DFT results

Compound  Symmetry  System  Method  Remark  Result
K(HF)(H2PO4)  P21/c  CB electrons  r2SCAN + SOC  -  Seebeck coefficient at 600 K (doping 1e+18 per cm³) -501 μV/K; Seebeck coefficient at 600 K (doping 1e+19 per cm³) -305 μV/K; Seebeck coefficient at 600 K (doping 1e+20 per cm³) -132 μV/K
Cu2HgGeSeS3  Cm  CB electrons  r2SCAN + SOC  The undoped crystal's own electrons and holes change the coefficient by 10 μV/K or more up to 10¹⁸ per cm³ at 600 K and up to 10¹⁹ at 900 K, and the second set's often at heavier doping and lower temperature too. Those values hang on the gap, and on giving electrons and holes the same relaxation time. r2SCAN usually makes a gap too narrow. HSE06 gives these bands a gap of 0.95 eV  Seebeck coefficient at 600 K (doping 1e+18 per cm³) -148 μV/K; Seebeck coefficient at 600 K (doping 1e+19 per cm³) -126 μV/K; Seebeck coefficient at 600 K (doping 1e+20 per cm³) -81 μV/K
pyrite-type osmium disulfide  -  CB electrons  HSE06 + SOC  -  Seebeck coefficient at 600 K (doping 1e+18 per cm³) -407 μV/K; Seebeck coefficient at 600 K (doping 1e+19 per cm³) -222 μV/K; Seebeck coefficient at 600 K (doping 1e+20 per cm³) -76 μV/K
InGaTeO6  P-31c  holes  r2SCAN + SOC  The holes are so heavy that they may hop rather than move in bands, which the calculation assumes  Seebeck coefficient at 600 K (doping 1e+18 per cm³) 894 μV/K; Seebeck coefficient at 600 K (doping 1e+19 per cm³) 696 μV/K; Seebeck coefficient at 600 K (doping 1e+20 per cm³) 498 μV/K; Seebeck coefficient at 600 K (doping 1e+21 per cm³) 300 μV/K